When V3Ca2O8(31-1) in C2/m is calculated with r²SCAN+U, the adsorption energy of H2O on a metal or metalloid ion is -0.93 eV, the adsorption energy of NH3 on a metal or metalloid ion is -0.77 eV and the adsorption energy of H2O on a metal or metalloid ion less that of NH3 is -0.16 eV.
We ran r²SCAN on a neutral S vacancy in BaNbS3 in P63/mmc and found that its change of the net moment by a vacancy is 0.00 μB.
We ran HSE on α-quartz GeO2 in P3121 and found that its net moment is 0.0 μB/atom.
When TaLi5O5 in C2/m is calculated with r²SCAN, the depth of the self-trapped hole's level is 2.28 eV and the hole self-trapping energy is 0.809 eV.
We ran r²SCAN on La4Mg7Ge6 in C2/m (remark: the magnetic order is undecided) and found that its largest atomic moment is 0.13 μB, its magnetisation is 0.03 T and its size of the spin polarisation at Fermi level is 26 %.
When fergusonite yttrium niobate is calculated with HSE, the calculated least direct gap is 5.37 eV and the calculated band gap with spin-orbit coupling is 5.23 eV. Experimentally, it has an optical gap of 4.3 eV (luminescence excitation spectrum).
We ran r²SCAN on Ta3HfC2 in P-3m1 and found that its shear modulus is 137 GPa and its Young's modulus is 344 GPa.
When In32AsP31(221) in P-43m is calculated with r²SCAN+rVV10 (remark: may be polar), the surface energy is 1.1 J/m2.
When HfCaSi2O7 in C2 is calculated with r²SCAN, the net moment is 0.0 μB/atom.
When Al5Cu4Ni in C2/m is calculated with r²SCAN, the net moment is 0.0 μB/atom.
When ordered Ta0.5Nb0.5O2 in P21 is calculated with HSE, the energy of formation is -2.7 eV/atom.
When the (010) surface of Ti2Be2Ga in Cmmm is calculated with r²SCAN, the surface energy is 2.1 J/m2.
When ZnZrNb2O8 in P2 is calculated with r²SCAN, the flatness of the equilibrium shape is 1.04 and the sphericity of the equilibrium shape is 0.933.
We ran HSE on AgZnInTe3 in Cm and found that its calculated least direct gap is 0.97 eV and its calculated band gap with spin-orbit coupling is 0.81 eV.
We ran HSE on LiCuO in I4/mmm and found that its calculated band gap is 2.3 eV.
When neutral v_O in Hf15CaO31 in P1 (O-rich conditions) is calculated with r²SCAN, the defect formation energy is 5.9 eV.